DFT results

PBEsol run on ordered BaCaZn₀.₅Cd₀.₅S₃ in Amm2, orthorhombic (remark: doubtful: the cell and its end members may not have kept one structure) finished: energy of mixing from BaCaZnS3 and BaCaCdS3 in the Cmcm structure = 2.018 meV/atom